DFT results

* single Sb atom adsorbed on Si(111) with a monolayer of F (one atop each top-layer Si atom): r²SCAN+rVV10 (remark: the adatom is metastable, as it's lower once it enters or rearranges the surface; an idealized termination) distance to the nearest F atom (at its lowest site) 3.62 Å, height above the clean surface's outermost atom (at its lowest site) 2.82 Å, Bader charge (at its lowest site) 0.06 e, magnitude of its Hirshfeld spin moment (at its lowest site) 2.88 μB